Calculated properties

Crystal, Space group, Case, Theory, Remark, Binding energy (positive for attraction) [eV]
Cu (copper), Fm-3m, "Ni_Cu + H_i defect complex, 1.64 Å pair in a 108-site cell, 4 host atoms common to both first shells, H–Cu coordination number 5", RPBE on rescaled r²SCAN geometries, not checked against measurements, 0.186
Ru (elemental ruthenium), P6_3/mmc, "Cu-F complex (substitutional Cu and off-center substitutional F on two Ru sites), 96-site cell, d_pair = 2.23 Å, site-to-site distance 2.65 Å, 2 host neighbors in common, CN(F–Ru) = 2", PBEsol on rescaled r²SCAN geometries, the same calculation in r2SCAN missed its lab check on indium's pairs in Cu and Ag; may include binding to the vacancy beside F, 0.501